Computed values

We ran DFT-r2SCAN on Al2Pd4ZrLa in P-6m2, No. 187 and found that its imaginary dielectric function ε2 (interband only) at 3 eV is 13 and its imaginary dielectric function ε2 (interband only) at 5 eV is 9.3.
When ZnIrRhGe in F-43m, No. 216 is calculated with DFT-r2SCAN, the imaginary dielectric function ε2 (interband only) at 0.5 eV is 30, the imaginary dielectric function ε2 (interband only) at 0.75 eV is 34, the imaginary dielectric function ε2 (interband only) at 1 eV is 29, the imaginary dielectric function ε2 (interband only) at 1.25 eV is 22, the imaginary dielectric function ε2 (interband only) at 1.5 eV is 19 and the imaginary dielectric function ε2 (interband only) at 2 eV is 18.
When Ga2Sr3 in C2/c, No. 15 is calculated with DFT-r2SCAN, the imaginary dielectric function ε2 (interband only) at 3 eV is 6.4 and the imaginary dielectric function ε2 (interband only) at 5 eV is 4.8.
We ran DFT-r2SCAN on Cu5AlGe in P4/mmm and found that its imaginary dielectric function ε2 (interband only) at 0.5 eV is 32, its imaginary dielectric function ε2 (interband only) at 0.75 eV is 24, its imaginary dielectric function ε2 (interband only) at 1 eV is 24, its imaginary dielectric function ε2 (interband only) at 1.25 eV is 18, its imaginary dielectric function ε2 (interband only) at 1.5 eV is 11 and its imaginary dielectric function ε2 (interband only) at 2 eV is 6.4.
When Au3Bi4O12 in Im-3, No. 204 is calculated with DFT-r2SCAN, the imaginary dielectric function ε2 (interband only) at 0.5 eV is 21, the imaginary dielectric function ε2 (interband only) at 0.75 eV is 14, the imaginary dielectric function ε2 (interband only) at 1 eV is 5.6, the imaginary dielectric function ε2 (interband only) at 1.25 eV is 2.8, the imaginary dielectric function ε2 (interband only) at 1.5 eV is 3.5 and the imaginary dielectric function ε2 (interband only) at 2 eV is 2.8.
We ran DFT-r2SCAN on Ga8Zn3 in Pm-3m, No. 221 and found that its imaginary dielectric function ε2 (interband only) at 0.5 eV is 146, its imaginary dielectric function ε2 (interband only) at 0.75 eV is 116, its imaginary dielectric function ε2 (interband only) at 1 eV is 65, its imaginary dielectric function ε2 (interband only) at 1.25 eV is 68, its imaginary dielectric function ε2 (interband only) at 1.5 eV is 45 and its imaginary dielectric function ε2 (interband only) at 2 eV is 23.
When Al in P-62m, No. 189 is calculated with DFT-r2SCAN, the imaginary dielectric function ε2 (interband only) at 3 eV is 4.6 and the imaginary dielectric function ε2 (interband only) at 5 eV is 0.92.
When Sc8C3O4N in R-3m, No. 166 is calculated with DFT-r2SCAN, the imaginary dielectric function ε2 (interband only) at 0.5 eV is 0.47, the imaginary dielectric function ε2 (interband only) at 0.75 eV is 0.15, the imaginary dielectric function ε2 (interband only) at 1 eV is 0.07, the imaginary dielectric function ε2 (interband only) at 1.25 eV is 0.24, the imaginary dielectric function ε2 (interband only) at 1.5 eV is 1.6 and the imaginary dielectric function ε2 (interband only) at 2 eV is 3.3.